Computed values

Q: What does r2SCAN give for a Si vacancy with added 2 H near the interface of SiO2 on Si0.75Ge0.25(001) strained to Si (3.5 Å into the Si0.75Ge0.25 from interface 1) (remark: one site in one model; a nearby site is lower; a lower state of another sort isn't counted; not checked against measurements)?
A: The binding energy (positive if bound) relative to 2 separate atoms of interstitial H 8.3 Å into the Si0.75Ge0.25 (Fermi level at the CBM of Si0.75Ge0.25) is 3.74 eV.